Computed values

AlInScN<sub>3</sub> [P3m1], (0001) biaxial strain, ε<sub>∥</sub> = +2%, ε<sub>⊥</sub> = 0 | PBEsol | average nearest-neighbor distance ⟨d<sub>NN</sub>⟩ 2.201 Å | distance from scandium to the closest atom in its first coordination shell 2.233 Å | maximum first-shell Sc–neighbour separation r<sub>max</sub> 2.244 Å
α-cristobalite silica [P4<sub>3</sub>2<sub>1</sub>2], shear strain of +2.25% between the [001] and [100] directions | LDA | average nearest-neighbor distance ⟨d<sub>NN</sub>⟩ 1.612 Å | distance from silicon to the closest atom in its first coordination shell 1.610 Å | maximum first-shell Si–neighbour separation r<sub>max</sub> 1.618 Å
Cu<sub>2</sub>WS<sub>4</sub> (copper tungsten sulfide), two-dimensional structure, biaxial strain ε<sub>∥</sub> = +4% | r²SCAN | average nearest-neighbor distance ⟨d<sub>NN</sub>⟩ 2.269 Å | height difference Δz between the highest and lowest atoms 2.494 Å | distance from tungsten to the closest atom in its first coordination shell 2.234 Å | maximum first-shell W–neighbour separation r<sub>max</sub> 2.234 Å
SrHfO3 [Cmcm], +1% uniaxial strain along [100], other dimensions held | PBE | average nearest-neighbor distance ⟨d<sub>NN</sub>⟩ 2.201 Å | distance from oxygen to the closest atom in its first coordination shell 2.085 Å | maximum first-shell O–neighbour separation r<sub>max</sub> 2.108 Å
Sn<sub>2</sub>GeSi [Cm], +1.6% strain along [100], no Poisson relaxation | PBE | average nearest-neighbor distance ⟨d<sub>NN</sub>⟩ 2.567 Å | distance from silicon to the closest atom in its first coordination shell 2.380 Å | maximum first-shell Si–neighbour separation r<sub>max</sub> 2.672 Å
AlScLa<sub>2</sub>O<sub>6</sub> [P-6m2], at the lattice parameters of Y<sub>2</sub>ScAlO<sub>6</sub> | PBEsol | average nearest-neighbor distance ⟨d<sub>NN</sub>⟩ 1.977 Å | mean La-site bond distance (CN = 6) 2.294 Å
MnPdPtNi [Pmmm], on the lattice of MnCoPtNi | PBE | average nearest-neighbor distance ⟨d<sub>NN</sub>⟩ 2.611 Å | mean Pd-site bond distance (CN = 12) 2.617 Å
ReMoW<sub>2</sub>S<sub>8</sub> [P-6m2], shear strain of +3% between the [1-100] and [0001] directions | PBE+D3(BJ) | average nearest-neighbor distance ⟨d<sub>NN</sub>⟩ 2.401 Å | distance from tungsten to the closest atom in its first coordination shell 2.405 Å | maximum first-shell W–neighbour separation r<sub>max</sub> 2.410 Å
Ge<sub>5</sub>SiN<sub>8</sub> [F-43m], +1.5% strain along [001], no Poisson relaxation | PBE | average nearest-neighbor distance ⟨d<sub>NN</sub>⟩ 1.908 Å | distance from silicon to the closest atom in its first coordination shell 1.839 Å | maximum first-shell Si–neighbour separation r<sub>max</sub> 1.839 Å
Cr<sub>3</sub>P [I-42m], (110) biaxial strain, ε<sub>∥</sub> = -3%, ε<sub>⊥</sub> = 0 | PBE | average nearest-neighbor distance ⟨d<sub>NN</sub>⟩ 2.253 Å | distance from chromium to the closest atom in its first coordination shell 2.206 Å | maximum first-shell Cr–neighbour separation r<sub>max</sub> 2.917 Å
LiAu [Pm-3m], at the lattice parameters of AuMg | PBE | average nearest-neighbor distance ⟨d<sub>NN</sub>⟩ 2.860 Å | mean Li-site bond distance (CN = 8) 2.860 Å
Sr2HfTiO6 [P4/mmm], +2.4% uniaxial strain along [001], other dimensions held | PBEsol | average nearest-neighbor distance ⟨d<sub>NN</sub>⟩ 2.151 Å | distance from oxygen to the closest atom in its first coordination shell 1.940 Å | maximum first-shell O–neighbour separation r<sub>max</sub> 2.058 Å
ferroelectric orthorhombic hafnium oxide, (001) biaxial strain, ε<sub>∥</sub> = +1.5%, ε<sub>⊥</sub> = 0 | PBE | average nearest-neighbor distance ⟨d<sub>NN</sub>⟩ 2.076 Å | distance from oxygen to the closest atom in its first coordination shell 2.053 Å | maximum first-shell O–neighbour separation r<sub>max</sub> 2.359 Å
Zr<sub>2</sub>P<sub>2</sub>ClBr, two-dimensional structure, biaxial strain ε<sub>∥</sub> = +2% | PBEsol | average nearest-neighbor distance ⟨d<sub>NN</sub>⟩ 2.645 Å | height difference Δz between the highest and lowest atoms 7.281 Å | distance from bromine to the closest atom in its first coordination shell 2.871 Å | maximum first-shell Br–neighbour separation r<sub>max</sub> 2.871 Å
GaScO<sub>3</sub> [Cm], at the lattice parameters of InGaO<sub>3</sub> | PBE | average nearest-neighbor distance ⟨d<sub>NN</sub>⟩ 1.980 Å | first-shell ⟨d⟩ at the Sc site 2.105 Å
NiCoTiSi<sub>6</sub> [P3m1], shear strain of +4.5% between the [0001] and [11-20] directions | PBEsol | average nearest-neighbor distance ⟨d<sub>NN</sub>⟩ 2.302 Å | distance from silicon to the closest atom in its first coordination shell 2.250 Å | maximum first-shell Si–neighbour separation r<sub>max</sub> 2.902 Å